According to rVV10, Nb4C2SnS (space group P-6m2, #187) has an electronic DOS in a window of about ±0.2 eV centered on the Fermi energy of 0.453 states/eV per atom.